DFT results

According to r²SCAN+rVV10, tBuNH2 adsorbed on bare monoclinic ZrO2(-111) (molecular adsorbate, areal density 0.75 nm⁻²) has an adsorption energy (negative if bound) of -1.64 eV.
According to LAK ΔSCF on r²SCAN geometries, an O atom (neighbours Ga at 1.89 Å (which has 4 O), Ga at 1.95 Å (5 O), Zn at 2.08 Å (4 O), Ga at 2.09 Å (4 O); 3.67 Å from the defect) at an O vacancy holding two H (charge 0; as two H on metals; the missing O was bonded to 2 Ga and 2 Zn; nearest metals Zn at 1.7 Å, Ga at 2.0 Å, Ga at 2.2 Å, Zn at 2.4 Å and Zn at 3.5 Å) in amorphous Ga-Zn-O with Ga:Zn = 2:1 (remark: not checked against measurements; a learned potential made the glass) has a core-level O 1s binding-energy shift (relative to its element's mean in the defect-free film) of 0.26 eV.
According to rev-vdW-DF2, the dissociation of adsorbed MoOF₄ into adsorbed MoF₄ and O on Zn-precovered Mo(110) (14.3 Zn atoms per nm²) (surface cell area 1.12 nm²) (remark: DFT didn't follow the whole path) has a Mo-O distance in the transition state (breaking bond) of 3.10 Å, a magnitude of the transition state's imaginary frequency (rigid slab) of 23 cm-1, a net Bader charge on the adsorbate in the transition state of -1.72 e and a zero-point correction to the forward barrier of -0.02 eV.
According to GGA-PBEsol, interfacial Mn at coincident Mo(110)/TiN(001) (solute coverage 1 atom per 0.84 nm², 12:10 coincidence cell, 26.2° rotation, TiN strained -1.9% and -4.1%) (remark: not checked against measurements; an idealized interface, with no sites tried inside the TiN) has a segregation energy from a substitutional site in bulk Mo (negative if bound) (most stable site) of -0.40 eV.
According to r²SCAN+rVV10, a polar Pca2_1 HfO₂(001) slab between the N faces of two TiN(111) electrodes shorted together (abrupt monodomain MFM stack, ferroelectric of 8 cation layers, rs-TiN strained to its lattice, P with respect to cubic fluorite) (remark: not checked against measurements; an electrode reconstructed) has an out-of-plane zero-field polarization of the structure in the film's middle (counted from cubic fluorite) of 69.9 μC/cm², an electric displacement field in the film's middle of 74.7 μC/cm² and an out-of-plane strain in the film's middle (relative to the bulk at the same in-plane lattice) of -0.8 %.
At the r²SCAN molecular dynamics level, one impact of a neutral 15 eV Ar atom on monolayer WS₂ (normal incidence (polar angle 0°), impact parameter 0.1 Å to the highest atom (S), 0.10 Å to top S and 1.73 Å to W 1.6 Å below the top, slab temperature 0 K) (remark: not checked against measurements; one trajectory, not a mean) shows a number of the slab's bonds left broken of 0.00.
At the HSE level, P on Ge's site next to Sb on Ge's site in diamond-cubic Ge [Fd-3m] (net spin 1 μB at charge +1 and 0 μB at charge 0) (remark: one charge is never the lowest (negative U); it has rearranged away from the named sites; the pair isn't bound at some charges) shows a transition level above valence band (+1/0) of 0.31 eV and a transition level below conduction band (+1/0) of 0.48 eV.
According to LAK on r²SCAN geometries, a Zn atom (bonded to 4 O at 1.87 to 2.12 Å) in non-crystalline In–Ga–Zn oxide with [In]:[Ga]:[Zn] = 1:2:1 (non-defective cell, melt-quench realization 8) (remark: such values missed their lab check; a learned potential made the glass) has a quadrupole coupling C_Q of ⁶⁷Zn of -23.1 MHz.